DFT results

| Crystal | System | Method | TS distance between the Si and H atoms that become bonded [Å] | Transition-state interatomic distance of the Si–Si bond broken in the reaction [Å] | R(Ge-H) in the transition-state geometry, bond broken [Å] | Lower bound on ν_imag at the transition state [1/cm] |
|---|---|---|---|---|---|---|
| hydrogen-passivated germanium (110) surface outside the reaction site | reaction Si2H5* + H* → SiH2* + SiH4(g) (elimination from an adsorbed fragment; the group's SiH3 leaves with the other site's H) at two bonded surface atoms (Ge-Si2H5 and Ge-H), 1.36 nm² supercell | r2SCAN+rVV10 | 1.63 | 2.69 | 2.11 | 735 |